compound & case & functional & remark & result \\
\hline
a 3-atom Pt cluster on bare Si(100), with buckled dimers (p(2×2)) & lowest form found, including any reaction with the surface & rev-vdW-DF2 & the same calculation in r2SCAN+rVV10 missed its lab check; it reacts with the surface, and a lower structure may well be missing; the program warned about an electronic state & E$_{bind}$ per atom, free-atom reference (positive = stable) 6.33 eV \\
In2/MoS$_{2}$ monolayer, freestanding, with 1 in 16 top S atoms vacant & lowest-energy structure found, unreacted with the surface & HSE06+D3(BJ)//r2SCAN+rVV10 & the same calculation in r2SCAN+rVV10 missed its lab check; the program warned about an electronic state; the flat form isn't level & E$_{bind}$ per atom, free-atom reference (positive = stable) 2.82 eV \\
a 6-atom Ag cluster on bare Ge(100), with buckled dimers (p(2×2)) & lowest form found, unreacted with the surface & HSE06+D3(BJ)//r2SCAN+rVV10 & the same calculation in r2SCAN+rVV10 missed its lab check; the program warned about an electronic state & E$_{bind}$ per atom, free-atom reference (positive = stable) 2.51 eV; energy required to break up into separate 4- and 2-atom clusters on the surface 0.31 eV \\
Fe_4 cluster on the clean m-HfO$_{2}$($\bar{1}$11) surface & lowest-energy structure found, unreacted with the surface & HSE06+D3(BJ)//r2SCAN+rVV10 & the same calculation in r2SCAN+rVV10 missed its lab check; the program warned about an electronic state & E$_{bind}$ per atom, free-atom reference (positive = stable) 2.22 eV; energy required to break up into separate 2- and 2-atom clusters on the surface 1.36 eV \\
Ni_4 cluster supported on a MoSe$_{2}$ monolayer & lowest-energy structure found, unreacted with the surface & rev-vdW-DF2 & the same calculation in r2SCAN+rVV10 missed its lab check; rests on an intact structure that is metastable against reacting with the surface; the program warned about an electronic state & E$_{bind}$ per atom, free-atom reference (positive = stable) 3.11 eV \\
Pt_4 adsorbed on a 2D h-BN monolayer & lowest-energy structure found, unreacted with the surface & rev-vdW-DF2 & the same calculation in r2SCAN+rVV10 missed its lab check; a much lower form may have been missed; the program warned about an electronic state & E$_{bind}$ per atom, free-atom reference (positive = stable) 3.41 eV \\
Nb5/Cu(111) & lowest-energy structure found, unreacted with the surface & GGA-PBEsol & the same calculation in r2SCAN+rVV10 missed its lab check; the program warned about an electronic state & E$_{bind}$ per atom, free-atom reference (positive = stable) 6.16 eV \\
Mo_6 cluster supported on a MoTe$_{2}$ monolayer & lowest-energy structure found, unreacted with the surface & HSE06+D3(BJ)//r2SCAN+rVV10 & the same calculation in r2SCAN+rVV10 missed its lab check; rests on an intact structure that is metastable against reacting with the surface; the program warned about an electronic state & E$_{bind}$ per atom, free-atom reference (positive = stable) 3.26 eV; energy required to break up into separate 4- and 2-atom clusters on the surface 3.97 eV \\